F3 Ir1 Sn3 (space group R$\bar{3}$c)
functional: r2SCAN+rVV10, calibrated
isomer shift of ¹¹⁹Sn: 2.48 mm/s